CsKWO₂F₄ (space group #8), under biaxial strain of +1.5% in the (001) plane
functional: r²SCAN
unit-cell edge length a: 11.09 Å
length of lattice vector b: 6.054 Å
lattice parameter c: 4.945 Å
ρ: 4.644 g cm⁻³
average nearest-neighbor distance ⟨dNN⟩: 2.103 Å
min. O–1NN distance: 1.789 Å

CaFeOS (space group #4), under biaxial strain of +1.2% in the (100) plane
functional: HISS
net magnetization: 0.0 μB per atom